Q: What does r2SCAN+rVV10 give for the reaction HfCp(NMe2)3 → C11H22HfN3* + H* (by C-H scission; HfCp(NMe2)3 = (cyclopentadienyl)tris(dimethylamido)hafnium) at a full inhibitor layer of 3-hexyne (bound by hexyne → C6H9* + ½ H2; 3.2 per nm²), less one molecule per cell, on bare Ru(0001) surface (1.57 nm² periodic slab model)?
A: The d(C–H) of the reacting pair at the TS is 1.70 Å, the d(H–Ru) of the reacting pair at the TS is 1.74 Å and the d(C–Ru) of the reacting pair at the TS is 2.48 Å.